Compound	Case	Functional	Remark	Segregation energy at the most favorable segregation site, referenced to the lowest-energy bulk Mo site (negative means segregation is favorable) [eV]
oxygen at the (110) twist boundary (Σ3) of bcc molybdenum	solute concentration per unit boundary area: 1.19 nm⁻²	DFT (r2SCAN)	this method missed its lab check	-1.50